First-principles data

structure no. 171426 of silicon in the +2 charge state, with addition of 2 aluminum and 1 arsenic and removal of 1 silicon atom(s)
functional: r²SCAN
energy from the start: -1.45 eV